[r2SCAN+rVV10] bare Cu(111), reaction SiMe(NMe2)3 → SiMe(NMe2)2* + NMe2* (SiMe(NMe2)3 = tris(dimethylamino)(methyl)silane), 0.88 nm² cell (remark: crowded by its periodic images): Bader charge of the reacting Cu atom at the transition state = 0.04 e, Bader charge of the reacting Si atom at the transition state = 2.53 e, Bader charge of the reacting N atom at the transition state = -1.20 e